{"formula": "AuZr (101) surface", "sg": "P4/mmm, #123", "xc": "r2SCAN meta-GGA", "workfunction [eV]": 4.11}
{"formula": "NbZr3C4 (01-18) surface", "sg": "R-3m, #166", "xc": "r²SCAN+rVV10", "workfunction [eV]": 3.75}
{"formula": "Zn7Ca2 (11-20) surface", "sg": "R-3m, #166", "xc": "r2SCAN meta-GGA", "workfunction [eV]": 3.79}
{"formula": "GaZrGe (131) surface", "sg": "Cmcm, #63", "xc": "r2SCAN meta-GGA", "workfunction [eV]": 3.92}
{"formula": "InRu3V2 (11-20) surface", "sg": "P-3m1, #164", "xc": "r2SCAN meta-GGA", "workfunction [eV]": 4.65}
{"formula": "Cu3Ti5 (104) surface", "sg": "P4/mmm, #123", "xc": "r2SCAN meta-GGA", "workfunction [eV]": 4.15}
{"formula": "Mo2Ti4Si5 (101) surface", "sg": "Ibam, #72", "xc": "r2SCAN meta-GGA", "workfunction [eV]": 4.05}
{"formula": "CuPtCa (011) surface", "sg": "Imma, #74", "xc": "r²SCAN+rVV10", "workfunction [eV]": 3.09}
{"formula": "Zr2Hf5N2 (20-3) surface", "sg": "C2/m, #12", "xc": "DFT (PBEsol)", "workfunction [eV]": 3.66}
{"formula": "AlCo3Mn2 (10-13) surface", "sg": "P-3m1, #164", "xc": "r2SCAN meta-GGA", "workfunction [eV]": 4.46}
{"formula": "Al4FeMn3 (103) surface", "sg": "P4/mmm, #123", "xc": "r2SCAN meta-GGA", "workfunction [eV]": 4.46}
{"formula": "La4Ge5Si2 (10-1) surface", "sg": "P2/m, #10", "xc": "r2SCAN meta-GGA", "workfunction [eV]": 3.67}
{"formula": "Mn5Si3-type Y5Si3 (11-22) surface", "xc": "r²SCAN+rVV10", "workfunction [eV]": 3.29, "experiment": "Y5Si3 (P63/mcm): work function 3.5 eV"}
{"formula": "Al3IrTi2 (11-20) surface", "sg": "P6_3/mmc, #194", "xc": "r2SCAN meta-GGA", "workfunction [eV]": 3.99}
{"formula": "Bi3TeS6", "sg": "P21/m", "case": "(100) surface", "xc": "r²SCAN+rVV10", "workfunction [eV]": 4.35}
{"formula": "Mn5Co6Ge", "sg": "P-3m1", "case": "(11-20) surface", "xc": "r2SCAN meta-GGA", "workfunction [eV]": 4.39}
{"formula": "Ni3Bi2S2", "sg": "C2/m", "case": "(001) surface, no spin", "xc": "r²SCAN+rVV10", "workfunction [eV]": 4.50}
{"formula": "IrFe4 (100) surface", "sg": "I4/m, #87", "xc": "r2SCAN meta-GGA", "workfunction [eV]": 4.23}
{"formula": "Pt5Co4 (211) surface", "sg": "I4/mmm, #139", "xc": "r2SCAN meta-GGA", "workfunction [eV]": 4.87}
{"formula": "Zn11La3 (101) surface", "sg": "Immm, #71", "xc": "r²SCAN+rVV10", "workfunction [eV]": 3.76}
{"formula": "CrTa2B2 (310) surface", "sg": "P4/mbm, #127", "case": "ISPIN = 1", "xc": "r²SCAN+rVV10", "workfunction [eV]": 4.54}
{"formula": "Er5As4Se (105) surface", "sg": "Immm, #71", "xc": "r²SCAN+rVV10", "workfunction [eV]": 3.45}
{"formula": "Zr6CN2", "sg": "P-31m", "case": "(2-1-12) surface", "xc": "r2SCAN meta-GGA", "workfunction [eV]": 3.09}
{"formula": "Mo2TaTi2 (10-14) surface", "sg": "R-3m, #166", "xc": "r2SCAN meta-GGA", "workfunction [eV]": 3.59}